| Crystal | System | Method | Remark | r(Cl···H) of the scissile bond in the transition structure [Å] | abs(ν_imag) at the TS, rigid slab [1/cm] | net atomic Bader charges summed over the adsorbate in the transition state [e] | E_ZPE(TS) − E_ZPE(IS) [eV] |
|---|---|---|---|---|---|---|---|
| the reaction HCl* → Cl* + H* on Si-terminated PtSi(011) (axes b < a < c) precovered with 10.1 F per nm² | 1.58 nm² cell | rev-vdW-DF2 | the layer has a lower arrangement that the search missed; the barrier may be far too high, as the path may not begin at the reactant's lowest pose; the surface itself rearranges; counts from the reactant's rearranged layer; the top may be too high, as its layer is in a higher form than the reactant's; may include a further rebuilding of the surface; the saddle is mainly another motion than the bond's breaking | 1.32 | 131 | 0.06 | 0.00 |